Calculated properties

With ωB97M-V without VV10//ωB97X-D3(BJ), we obtain for gaseous WF6(NHMe2) (name: (dimethylamine)hexafluorotungsten) (remark: not checked against measurements) an electronic contribution to the mean static polarizability of 12.3 Å^3. Calculations on gaseous RuMe3 (name: trimethylruthenium) with ωB97M-V without VV10//ωB97X-D3(BJ) (remark: not checked against measurements) yield an electronic contribution to the mean static polarizability of 12.8 Å^3. With ωB97M-V without VV10//ωB97X-D3(BJ), we obtain for gaseous TeMe(vinyl) (name: methyl(vinyl)tellurium) (remark: not checked against measurements) an electronic contribution to the mean static polarizability of 12.1 Å^3. Calculations on gaseous ZrCpCl2 (name: dichloro(cyclopentadienyl)zirconium) with ωB97M-V without VV10//ωB97X-D3(BJ) (remark: not checked against measurements) yield an electronic contribution to the mean static polarizability of 17.8 Å^3. With ωB97M-V without VV10//ωB97X-D3(BJ), we obtain for gaseous RuOF4 (name: tetrafluorooxoruthenium) (remark: not checked against measurements) an electronic contribution to the mean static polarizability of 6.73 Å^3. Calculations on gaseous WPhCl5 (name: pentachloro(phenyl)tungsten) with ωB97M-V without VV10//ωB97X-D3(BJ) (remark: not checked against measurements) yield an electronic contribution to the mean static polarizability of 30.8 Å^3. With ωB97M-V without VV10//ωB97X-D3(BJ), we obtain for gaseous GaMeEt (name: ethyl(methyl)gallium) (remark: not checked against measurements) an electronic contribution to the mean static polarizability of 11.9 Å^3. With ωB97M-V without VV10//ωB97X-D3(BJ), we obtain for gaseous WO(NH2) (name: amidooxotungsten) (remark: not checked against measurements) an electronic contribution to the mean static polarizability of 8.68 Å^3. With ωB97M-V without VV10//ωB97X-D3(BJ), we obtain for gaseous NbO(OH)2 (name: dihydroxooxoniobium) (remark: not checked against measurements) an electronic contribution to the mean static polarizability of 7.99 Å^3. Calculations on gaseous MnH2 (name: manganese dihydride) with ωB97M-V without VV10//ωB97X-D3(BJ) (remark: not checked against measurements) yield an electronic contribution to the mean static polarizability of 5.54 Å^3. With ωB97M-V without VV10//ωB97X-D3(BJ), we obtain for gaseous SO2Cl2 (name: sulfuryl chloride) (remark: not checked against measurements) an electronic contribution to the mean static polarizability of 8.42 Å^3. Calculations on gaseous Sn(OAc) (name: (acetato)tin) with ωB97M-V without VV10//ωB97X-D3(BJ) (remark: not checked against measurements) yield an electronic contribution to the mean static polarizability of 11.7 Å^3. With ωB97M-V without VV10//ωB97X-D3(BJ), we obtain for gaseous CuCl(NCMe) (name: (acetonitrile)chlorocopper) (remark: not checked against measurements) an electronic contribution to the mean static polarizability of 10.6 Å^3. Calculations on gaseous TaF3Cl (name: chlorotrifluorotantalum) with ωB97M-V without VV10//ωB97X-D3(BJ) (remark: not checked against measurements) yield an electronic contribution to the mean static polarizability of 8.06 Å^3. Calculations on gaseous HfHCl (name: chlorohydridohafnium) with ωB97M-V without VV10//ωB97X-D3(BJ) (remark: not checked against measurements; spin-contaminated) yield an electronic contribution to the mean static polarizability of 11.9 Å^3. With ωB97M-V without VV10//ωB97X-D3(BJ), we obtain for gaseous ZrCp(NH2) (name: amido(cyclopentadienyl)zirconium) (remark: not checked against measurements) an electronic contribution to the mean static polarizability of 19.2 Å^3.